Computed values

crystal	system	functional	shortest adsorbate-to-substrate O–Rh bond distance [Å]	O–H bond length in the adsorbate [Å]
OH adsorbed on Rh(111) with an F precoverage of 11.9 nm⁻²	surface cell area 1.01 nm²	rev-vdW-DF2	2.02	1.03